1. orthorhombic thorium hafnium nitride ThHf2N4 (space group Pnma), temperature: 300: Boltzmann equation in PET-MAD, on a structure that the potential relaxed and DFT didn't orientationally averaged κph at room temperature from the BTE with MLIP force constants 6.63 W/mK, κL along the highest-κL direction (BTE, MLIP, 300 K) 10.35 W/mK, LTC in the most thermally resistive direction at room temperature from the phonon Boltzmann equation with MLIP force constants 4.66 W/mK, κph anisotropy ratio (max/min, 300 K, MLFF + BTE) 2.22, mean phonon thermal conductivity κph at room temperature for isotopically pure material (Boltzmann transport, machine-learned force field) 6.65 W/mK, mean ratio of phonon linewidth to phonon frequency at room temperature from the Boltzmann equation with MLIP force constants 1.89 %
2. DyV2Fe10 (space group Immm), (103) surface: r2SCAN surface energy σ 2.28 J m⁻²
3. hexagonal CaLa4Si3O13 (space group P6_3): HSE06 theoretical electronic band gap 6.49 eV
4. monoclinic calcium vanadium oxide CaV4O6 (space group P2_1/m): r²SCAN+U modulus of rigidity 85 GPa, modulus of elasticity 220 GPa
5. rhombohedral Ga3O3N (space group R-3m): HSE06 theoretical Eg (direct) 3.39 eV, theoretical Eg (with SOC) 3.39 eV
6. TmCo2Ga3 (space group Cmcm), (311) surface: r2SCAN surface energy σ 1.54 J m⁻²
7. tetragonal scandium molybdenum oxide Sc2MoO6 (space group P4_2/mnm): Boltzmann equation in the hybrid HSE06 relative coherence contribution to the lattice thermal conductivity at room temperature (BTE, HSE06) 17.52 %, max/min LTC anisotropy at room temperature (DFT-HSE06 + BTE) 1.01, LTC in the most thermally resistive direction at room temperature from the phonon Boltzmann equation at the HSE06 level 5.05 W/mK, average phonon broadening relative to mode frequency at room temperature from the BTE with the HSE06 hybrid functional 5.50 %, average lattice thermal conductivity at room temperature (HSE06) 5.07 W/mK
8. rhombohedral magnesium nickel oxide MgNi4O8 (space group R-3m), temperature: 300, mass of: O, mass: 48.0: Boltzmann equation in r²SCAN+U, with O's mass set to 48 (remark: without scattering by spins) average lattice thermal conductivity at room temperature (BTE, r2SCAN+U) with the atomic mass of one element changed 20.50 W/mK, largest eigenvalue of the κl tensor at room temperature (Peierls–Boltzmann equation, r2SCAN+U, mass of one species rescaled) 27.49 W/mK, minimum over directions of the lattice thermal conductivity κl at room temperature from r2SCAN+U Boltzmann transport with mass substitution on one element 6.53 W/mK, r²SCAN+U Boltzmann-transport phonon thermal conductivity anisotropy factor (maximum/minimum) at room temperature with one element's atomic mass altered 4.21, r2SCAN+U BTE mean phonon thermal conductivity κph at room temperature with no isotope disorder and the mass of one element substituted 20.94 W/mK, a-axis lattice thermal conductivity at room temperature (BTE, r2SCAN+U, atomic mass of one element modified) 27.49 W/mK
9. zinc-blende CdSe: r²SCAN+rVV10 density ρ 5.60 g/cm3, E_hull (compound itself excluded from the hull) -376 meV per atom, atomization energy per atom 2.74 eV per atom; vs lab value: density = 5.74 g/cm³ (zincblende, 300 K); CdSe (P63mc): cohesive energy = 484 kJ/mol (heats of formation)
10. Ba7SrTi8O24 (space group I4mm), (100) surface: r2SCAN surface energy σ 1.20 J m⁻²
11. hexagonal scandium copper aluminum silicide Sc3CuAl3Si2 (space group P-62m), (10-10) surface: r2SCAN work function φ 3.31 eV
12. orthorhombic intermetallic Er11Ir4Tl9 (space group Cmmm): r2SCAN density ρ 12.85 g/cm3, E_hull (compound itself excluded from the hull) -1 meV per atom, DOS at the Fermi level 0.48 per eV per atom
13. Mo7Tc (space group Im-3m): r2SCAN net magnetic moment μ 0.00 μ_B/atom
14. tetragonal lithium mercury tin telluride Li2HgSnTe4 (space group I-42m): Boltzmann equation in r²SCAN coherence fraction κC/(κP + κC) at room temperature from r2SCAN BTE calculations 3.27 %, ratio of κL in the most conductive direction to that in the least conductive at room temperature (Boltzmann transport, r²SCAN) 1.64, 300 K lattice thermal conductivity (LTC) in the lowest-κ direction from r2SCAN Boltzmann transport calculations 1.14 W/mK, mean fractional phonon linewidth at room temperature from r²SCAN Boltzmann transport calculations 3.09 %, BTE-calculated mean phonon thermal conductivity κph at room temperature using the r²SCAN functional 1.63 W/mK
15. Sc4Ga2O (space group I4/mmm): r2SCAN net magnetic moment μ 0.00 μ_B/atom
16. YbMg2Bi2 (space group P-3m1): r²SCAN+rVV10 Λ50 at room temperature (phonon BTE, r2SCAN) 23.2 nm, τ_4ph⁻¹/τ_tot⁻¹ for heat-carrying modes (r2SCAN-BTE, T = 300 K) 23.6 %
17. orthorhombic tantalum niobium tungsten sulfide TaNb2WS8 (space group Imm2): r2SCAN minimum plasma energy over polarizations 0.51 eV, plasma frequency anisotropy ωp,mid/ωp,max along the principal axes 0.89, fraction of incident solar radiation absorbed by a flat surface 69 %, visible light transmittance of a film 10 nm thick 64 %, plasmonic figure of merit −ε′/ε″ at 633 nm 0.00, power reflection coefficient at 633 nm 25 %
18. orthorhombic titanium niobium boride TiNbB4 (space group Immm): PBEsol 300 K nanowire resistivity for a square cross section 8 nm on a side 16.0 μΩ-cm
19. orthorhombic intermetallic Hg5Pb (space group Pmmn), (0 0 1) surface: r²SCAN+rVV10 work function φ 4.26 eV
20. rhombohedral DyOF: HSE06+D3 density ρ 8.57 g/cm3, E_hull (compound itself excluded from the hull) -39 meV per atom; vs lab value: DyOF (phase not stated): density = 8.18 g/cm³
21. monoclinic CaTiGeO5 (space group C2/c): r²SCAN with the gap of HSE06, with independent particles largest principal refractive index in the long-wavelength limit 2.08, single-oscillator energy E0 7.5 eV
22. AlB2-type ScB2 (space group P6/mmm): linear response in PBEsol electron-phonon coupling constant λ 0.30
23. trigonal palladium tin selenide Pd2SnSe3 (space group P-3m1): r²SCAN+rVV10 density ρ 7.57 g/cm3, E_hull (compound itself excluded from the hull) 42 meV per atom, atomization energy per atom 3.80 eV per atom, DOS at the Fermi level 0.71 per eV per atom
24. Sc2ZrO5 (space group Pnma): r2SCAN atomic volume 10.5 Å³ per atom